Calculated properties

zircon-type ZrSiO4 (I41/amd), diffusion of interstitial Li, 1+ charge state by HSE06 hybrid DFT => migration energy (Em) parallel to [0 0 1] 0.08 eV